Simulation summary

crystal, case, theory, remark, "log10[k_des,mol (s⁻¹)] at 150 °C"
"hydroxylated (-111) surface of monoclinic HfO2 with terminal and bridging OH coverages of 2.3 and 2.3 nm⁻², respectively", "tricarbonyl(trimethylenemethane)ruthenium adsorbed on a full inhibitor layer of (dimethylamino)trimethylsilane (bound by SiMe3(NMe2) + H* → SiC3H9* + C2H7N; 3.1 per nm²), less one molecule per cell,, supercell area of 1.31 nm²", transition-state theory on HSE06-D3(BJ)//r²SCAN+rVV10, not checked against measurements; the reference layer relaxed to a lower form; with estimated vibrations, 12.6